Compound  Symmetry  Functional  Minimum optical phonon frequency ω_min at the Γ point (imaginary modes negative) [cm⁻¹]
AlB4N5  R3m, #160  PET-MAD-S 1.6 (machine-learned potential)  177.3